amorphous SiO2 with 4.1 OH per nm², reaction O-H* + Ru(EtCp)2 → O-Ru(EtCp)* + EtCpH (Ru(EtCp)2 = bis(ethylcyclopentadienyl)ruthenium) at a full inhibitor layer of 1,2,4-triazole (bound by triazole + OH* → C2H2N3* + H2O; 3.4 per nm²), less one molecule per cell,, 1.45 nm² cell, gas at 10 Pa / transition-state theory on ωB97M-V//r²SCAN+rVV10 (remark: not checked against measurements; one patch of a glass that a learned potential made; the slab has a lower form; with estimated vibrations) / log10 of the net rate per site in s⁻¹, ignoring competing reactions (150 °C) -21.3 / log10 of the net rate per site in s⁻¹, ignoring competing reactions (250 °C) -17.9 / log10 of the net rate per site in s⁻¹, ignoring competing reactions (350 °C) -15.5
NH2/NH-terminated amorphous Si3N4 (4.3 NH2/nm², 4.3 NH/nm²), reaction [C6H5S]* + HfCl4 → Cl* + [C6H5S]HfCl3 at a full inhibitor layer of benzenethiol (bound by PhSH + NH2* → C6H5S* + NH3; 3.4 per nm²), less one molecule per cell,, 1.16 nm² periodic slab, gas held at 10 Pa / transition-state theory on ωB97M-V//r²SCAN+rVV10 (remark: not checked against measurements; an unconfirmed saddle; its edge-sharing tetrahedra may be unusually reactive; one patch of a glass that a learned potential made; the slab has a lower form; with estimated vibrations) / log10 of the net rate per site in s⁻¹, ignoring competing reactions (150 °C) -9.6 / log10 of the net rate per site in s⁻¹, ignoring competing reactions (250 °C) -5.7 / log10 of the net rate per site in s⁻¹, ignoring competing reactions (350 °C) -4.9
amorphous Al2O3 with 7.2 OH per nm², reaction AlMe3 → AlMe2* + Me* (AlMe3 = trimethylaluminium) at a full inhibitor layer of (dimethylamino)trimethylsilane (bound by SiMe3(NMe2) + H* → SiC3H9* + C2H7N; 2.7 per nm²), less one molecule per cell,, 1.11 nm² cell, gas at 10 Pa / transition-state theory on ωB97M-V//r²SCAN+rVV10 (remark: not checked against measurements; from a constrained structure, not a true saddle; one patch of a glass that a learned potential made; the product can fall back, so it assumes a further step that takes 1 s; the slab has a lower form; with estimated vibrations) / log10 of the net rate per site in s⁻¹, ignoring competing reactions (150 °C) -21.9 / log10 of the net rate per site in s⁻¹, ignoring competing reactions (250 °C) -17.9 / log10 of the net rate per site in s⁻¹, ignoring competing reactions (350 °C) -15.5
clean (110) facet of W, reaction Mo(MeCp)(CO)2(NO) → Mo(MeCp)(CO)(NO)* + CO* (Mo(MeCp)(CO)2(NO) = dicarbonyl(methylcyclopentadienyl)(nitrosyl)molybdenum) at a full inhibitor layer of acetic acid (bound by AcOH → C2H3O2* + ½ H2; 7.4 per nm²), 1.48 nm² periodic slab, gas held at 10 Pa / transition-state theory on r²SCAN+rVV10 (remark: not checked against measurements; a product has no bond to the surface, and might desorb; the inhibitors move aside, over an unknown barrier; the product can fall back, so it assumes a further step that takes 1 s; with estimated vibrations) / log10 of the net rate per site in s⁻¹, ignoring competing reactions (150 °C) -34.5 / log10 of the net rate per site in s⁻¹, ignoring competing reactions (250 °C) -31.4 / log10 of the net rate per site in s⁻¹, ignoring competing reactions (350 °C) -29.2
clean (110) facet of Mo, reaction Mo(NMe2)4 → C8H23MoN4* + H* (by C-H scission; Mo(NMe2)4 = tetrakis(dimethylamido)molybdenum) at a full inhibitor layer of acetylacetone (enol) (bound by Hacac → C5H7O2* + ½ H2; 3.3 per nm²), 1.54 nm² periodic slab, gas held at 10 Pa / transition-state theory on rev-vdW-DF2//r²SCAN+rVV10 (remark: not checked against measurements; a product has no bond to the surface, and might desorb; an unconfirmed saddle; assumes that the H is carried off; with estimated vibrations) / log10 of the net rate per site in s⁻¹, ignoring competing reactions (150 °C) -24.3 / log10 of the net rate per site in s⁻¹, ignoring competing reactions (250 °C) -20.7 / log10 of the net rate per site in s⁻¹, ignoring competing reactions (350 °C) -18.2
clean (0001) facet of Ru, reaction HfCp2Cl2 → C10H9Cl2Hf* + H* (by C-H scission; HfCp2Cl2 = dichlorobis(cyclopentadienyl)hafnium) at a full inhibitor layer of aniline (bound by aniline → C6H6N* + ½ H2; 1.9 per nm²), 1.57 nm² periodic slab, gas held at 10 Pa / transition-state theory on rev-vdW-DF2//r²SCAN+rVV10 (remark: not checked against measurements; assumes that the H is carried off; with estimated vibrations) / log10 of the net rate per site in s⁻¹, ignoring competing reactions (150 °C) 3.2 / log10 of the net rate per site in s⁻¹, ignoring competing reactions (250 °C) 2.3 / log10 of the net rate per site in s⁻¹, ignoring competing reactions (350 °C) 1.7
amorphous HfO2 surface bearing 6.7 OH groups per nm², reaction O-H* + Ru(EtCp)(dmpd) → O-Ru(EtCp)* + Hdmpd (Ru(EtCp)(dmpd) = (2,4-dimethylpentadienyl)(ethylcyclopentadienyl)ruthenium), 1.19 nm² periodic slab, gas held at 10 Pa / transition-state theory on HSE06-D3(BJ)//r²SCAN+rVV10 (remark: r2SCAN+rVV10 missed its lab check on sticking probabilities; one patch of a glass that a learned potential made) / log10 of the net rate per site in s⁻¹, ignoring competing reactions (150 °C) -6.4 / log10 of the net rate per site in s⁻¹, ignoring competing reactions (250 °C) -3.0 / log10 of the net rate per site in s⁻¹, ignoring competing reactions (350 °C) -2.2 / log10 of the net rate per site in s⁻¹, ignoring competing reactions (450 °C) -2.2
Si(110), with one H on each top Si atom, reaction Si-H* + SiHCl3 → Si-SiCl3* + H2, 1.25 nm² cell, gas at 10 Pa / transition-state theory on ωB97M-V//r²SCAN+rVV10 (remark: r2SCAN+rVV10 missed its lab check on sticking probabilities; with estimated vibrations) / log10 of the net rate per site in s⁻¹, ignoring competing reactions (150 °C) -30.9 / log10 of the net rate per site in s⁻¹, ignoring competing reactions (250 °C) -25.0 / log10 of the net rate per site in s⁻¹, ignoring competing reactions (350 °C) -21.0 / log10 of the net rate per site in s⁻¹, ignoring competing reactions (450 °C) -18.0